Ir3La5 in R-3m, rhombohedral by DFT (r2SCAN) -> density 8.57 g/cm^3, cohesive energy per atom 5.83 eV/atom, electronic density of states at the Fermi level N(E_F) 0.612 per eV per atom
NbLaO in P4/nmm, tetragonal by DFT (r2SCAN) -> density 7.83 g/cm^3, energy relative to competing phases 75 meV/atom, cohesive energy per atom 6.37 eV/atom, electronic density of states at the Fermi level N(E_F) 0.76 per eV per atom
CuLiO2 in R-3m, rhombohedral by r2SCAN+U -> density 4.98 g/cm^3, energy relative to competing phases 9 meV/atom
Al2Mn3MgGe2 in P-4m2, tetragonal by DFT (r2SCAN) -> density 5.29 g/cm^3, cohesive energy per atom 3.40 eV/atom, electronic density of states at the Fermi level N(E_F) 0.422 per eV per atom
Au5BO4 in P-1, triclinic by DFT (r2SCAN) -> density 11.99 g/cm^3, energy relative to competing phases 65 meV/atom, cohesive energy per atom 4.10 eV/atom, electronic density of states at the Fermi level N(E_F) 0.13 per eV per atom
CrMoK2As2 in P-6, hexagonal by DFT (r2SCAN) -> density 3.72 g/cm^3, energy relative to competing phases 114 meV/atom, cohesive energy per atom 3.10 eV/atom, electronic density of states at the Fermi level N(E_F) 0.15 per eV per atom
Cd2BeO3 in P-421m by DFT (r2SCAN) -> density 7.00 g/cm^3, energy relative to competing phases 44 meV/atom, cohesive energy per atom 4.20 eV/atom, electronic density of states at the Fermi level N(E_F) 0.02 per eV per atom
WNiRu in Pnma by DFT (r2SCAN) -> density 14.29 g/cm^3, energy relative to competing phases 38 meV/atom, cohesive energy per atom 6.32 eV/atom, electronic density of states at the Fermi level N(E_F) 0.92 per eV per atom